Calculated properties

r²SCAN gives an In atom (bonded to 5 O; to 6 O without the defect; 3.44 Å from the defect) at an O vacancy holding one H (charge -1; as H on metal; the missing O was bonded to 2 In and 2 Ga; nearest metals Ga at 1.7 Å, Ga at 1.9 Å, In at 2.9 Å, In at 3.4 Å and In at 3.4 Å) in non-crystalline In–Ga–Zn oxide with [In]:[Ga]:[Zn] = 3:2:1 (remark: not checked against measurements; a learned potential made the glass; it may ionize in a larger cell; metals trap two of the electrons, and in HSE06 such forms are almost never as stable as charge +1; includes a lasting rearrangement of the glass; without the cell's charged background, about 0.2 eV higher per unit of positive charge; with the core hole its sign may differ) an initial-state In 1s core-level binding energy shift relative to the In average in the defect-free film of 0.38 eV and a defect-induced initial-state shift in the In 1s binding energy of the same atom of 0.25 eV.
r²SCAN gives calcium and tin co-doped AlN, rocksalt phase, at 25% and 25% of the cation sites, respectively (stress-free, one quasi-random Al24Ca12Sn12N48 cell) (remark: the same calculation in r2SCAN+rVV10 missed its lab check) an energy above the wurtzite phase of 244.7 meV per formula unit.
PBEsol predicts that the band of the Mo-O stretch of O bonded to Mo (one mode per cell) at the reacting site before the step MoO2Cl* → MoO2* + Cl* (earlier: MoO2Cl2 dissociates at its bond to Cl) on clean anatase-phase TiO2 (101) (1.2 nm² cell) has a mean internuclear distance r of the bonds taking part in the stretch of 1.673 Å.
RPBE//r2SCAN+rVV10 gives the ligand transfer F* + Htfac → tfac* + HF (tfac = trifluoroacetylacetonate), which hands tfac to a top Hf atom (originally bonded to 5 F and 3 O) on F-terminated m-HfO2(-111) (18.3 F nm⁻²) (1.31 nm² cell) (remark: r2SCAN+rVV10 missed its lab check on barriers; the barrier may be largely the molecule's release from another site; the starting site has a lower form; the surface is metastable, as it has a lower form) an activation barrier relative to the adsorbed state of 1.86 eV, a transition state energy with respect to the separated reactants of 2.39 eV and a reverse activation barrier relative to the adsorbed products of 0.03 eV.
LDA gives wurtzite-type GaN containing 4.17 at.% substitutional arsenic on an anion basis (stress-free, Ga48N46As2 cell, single domain) (remark: the same calculation in r2SCAN+rVV10 missed its lab check) a d33 piezoelectric coefficient of 2.8 pm/V, a d31 piezoelectric coefficient of -1.4 pm/V, a d15 piezoelectric coefficient of -3.1 pm/V and an effective thin-film piezoelectric constant d33,f, clamped in plane, along c of 2.12 pm/V.
DD-r2SCAN gives Sc on Si's site next to a vacancy of C in 4H-SiC [P63mc] (on the hexagonal site of C and the quasi-cubic site of Si, net spin 0 μB at charge -1 and 1 μB at charge -2) (remark: the spin is unsure) a ΔQ (-1/-2) of 1.31 amu^½ Å and a peak atomic displacement for the -1/-2 charge-state pair of 0.11 Å.
RPBE//rev-vdW-DF2 predicts that the reaction CH3OH* → CH3O* + H* on Ru(0001) precovered with 5.9 C2H5 per nm² (1.02 nm² cell) (remark: not checked against measurements) has a ΔE_r (each adsorbed species calculated separately) of 0.39 eV.
PBEsol on r2SCAN+rVV10 geometries predicts that a slab model of the orthorhombic Pca21 ZrO2 (010) surface (free-standing, 5 cation layers) (polar axis c, bare) (remark: not checked against measurements; it may have no barrier to the lower form; only metastable) has an absolute vacuum-level difference between the two surfaces of 0.15 eV.
r2SCAN on r2SCAN+rVV10 geometries predicts that a Co atom (in C2HCoO2; bonded to H and 2 C, and to 3 Si of the surface) of the adsorbed product of the step Si-H* + CoCp(CO)2 → Si-Co(CO)2* + CpH on Si(100)-(2×1), with one H on each dimer atom (coverage 0.85 per nm²) (remark: the product may have lower forms) has a ground-state Bader charge of Co of 0.04 e, a Bader charge on core-ionised Co, counting the hole's positive charge of 0.02 e and a screening electrons gained by the adsorbate with the core hole (Bader count, which overstates charge transfer) of 0.60.
PBEsol on HSE06 geometries predicts that mercury on the aluminum site (Hg_Al) in wurtzite AlN [P63mc, no. 186] (charge 0, spin 1/2, about C3v symmetry, nucleus: Al with 4 N at 1.87 to 1.89 Å, 1.89 Å from the atom with the most spin, mean of 3 alike) has an e²qQ/h of ²⁷Al of 4.22 MHz and a local spin population from Voronoi analysis of 0.000 electrons.
HSE06 on r2SCAN geometries predicts that an O atom (bonded to 2 In and 2 Zn; 2.98 Å from the defect) at interstitial H (charge -1; as a hydroxyl; nearest metals Zn at 2.3 Å, In at 2.5 Å, In at 2.7 Å, In at 2.8 Å and In at 2.9 Å) in amorphous indium zinc oxide with an atomic In:Zn ratio of 2:1 (remark: such values missed their lab check; a learned potential made the glass; it may ionize in a larger cell; metals trap two of the electrons, and in HSE06 such forms are almost never as stable as charge +1) has an oxygen-17 quadrupolar coupling C_Q of -1.36 MHz.
r2SCAN+rVV10 gives the band of the O-H stretch of hydrogen-bonded OH bonded to Hf and Si (one mode per cell) at the reacting site before the step O-HfBr3* + H2O → O-HfBr2(OH)* + HBr (earlier: HfBr4 binds at O-H and loses Br as HBr) on SiO2(101) (α-cristobalite, 4.9 single silanols/nm²) (1.6 nm² cell) (remark: such values missed their lab check in r2SCAN+rVV10; rough for a hydrogen-bonded group) a band position with Morse anharmonic correction of 3296 cm⁻¹.
HSE06 on r2SCAN geometries gives an O atom (bonded to 3 In; 3.42 Å from the defect) at an O vacancy (charge +2; the missing O was bonded to 4 In; nearest metals In at 2.3 Å, In at 2.7 Å, In at 2.7 Å, In at 2.9 Å and In at 3.5 Å) in amorphous indium zinc oxide with an atomic In:Zn ratio of 5:1 (remark: such values missed their lab check; a learned potential made the glass; includes a lasting rearrangement of the glass) an oxygen-17 quadrupolar coupling C_Q of 5.34 MHz.
r2SCAN ΔSCF predicts that an O atom (neighbours Zn at 1.93 Å (which has 4 O), Zn at 1.97 Å (4 O), Zn at 2.03 Å (4 O), In at 2.14 Å (5 O); 2.63 Å from the defect) at interstitial H (charge -1; as H on metal; nearest metals In at 1.8 Å, Zn at 1.8 Å, Zn at 2.8 Å, Zn at 2.9 Å and Zn at 3.0 Å) in amorphous indium zinc oxide with an atomic In:Zn ratio of 1:5 (remark: not checked against measurements; a learned potential made the glass; usually not the lowest form at this charge; without the cell's charged background, about 0.2 eV higher per unit of positive charge) has an O 1s binding energy relative to the average for oxygen in the defect-free film of -0.22 eV.
binary-encounter-Bethe (BEB) theory on Hartree-Fock orbitals with an ωB97M-V threshold gives gaseous TeCl(NiPr2) (name: chloro(diisopropylamido)tellurium) (remark: not checked against measurements) a total electron impact ionisation cross-section at 70 eV of 25.5 Å², a total electron impact ionisation cross-section at 100 eV of 24.5 Å², a total electron impact ionisation cross-section at 200 eV of 19.2 Å², a total electron impact ionisation cross-section at 500 eV of 11.1 Å² and a total electron impact ionisation cross-section at 1000 eV of 6.68 Å².
r2SCAN+rVV10 on r2SCAN geometries predicts that the recoil ejection of H from the surface of clean Mo(110) surface after addition of 10.7 H/nm² (kick along the outward normal to the H atom, which has 3 H-Mo bonds to the surface and is outermost, 0.84 nm² cell at 0 K) (remark: the same calculation in r2SCAN missed its lab check on differences between elements' cohesive energies) has an energy cost of removing a neutral hydrogen atom with all atomic positions fixed of 3.22 eV.